Crystal & Functional & E$_{rel}$ (start = 0) [eV] \\
\hline
Si: silicon with 2 C added and 4 Si removed, in charge state −2, structure 5bc00c & PBEsol & -0.65 \\